## PtSe$_{6}$Ta$_{2}$, neutral $\mathrm{Pt_{Se}}$ (site 2 of 3) in a sheet, 27-site supercell
HSE06 results
remark: doubtful
electron work function: 4.80 eV

## MgSc2Zn in P4/mmm, (110) surface, 9.4 Å film
HSE06 results
electron work function: 3.64 eV

## AlMg$_{3}$Zn(001) in #12, 8.3 Å thick
r²SCAN results
electron work function: 3.91 eV

## Al$_{3}$FeMn$_{2}$(101) in #123, 5.4 Å thick
r²SCAN results
remark: doubtful
electron work function: 4.04 eV

## GeSiSrZn$_{2}$(100) in #107, 6.5 Å thick
HSE06 results
electron work function: 3.86 eV

## HfTaSe in P4/nmm, sheet, 2 layers
rev-vdW-DF2 results
electron work function: 4.19 eV

## Al$_{2}$AuCaPt(100) in #129, 6.4 Å thick
r2SCAN+SOC results
electron work function: 3.97 eV

## Mo$_{2}$Ta$_{3}$W, (100) slab, around 9 Å in thickness, indices relative to the ordered structure's axes, outermost Mo exchanged for Ru
PBEsol results
electron work function: 4.66 eV

## Br$_{4}$KOOs in #12, ultrathin sheet, 2-layer
HSE06+D3(BJ) results
remark: doubtful
electron work function: 6.74 eV

## LuNi(010) in #62, 6.0 Å thick
r²SCAN results
electron work function: 3.73 eV

## CeCu₂Si₂(100) surface in #139, 6.0 Å thick
PBEsol results
electron work function: 4.04 eV

## Ta$_{5}$W(110) in #123, 9.2 Å thick
HISS results
electron work function: 5.06 eV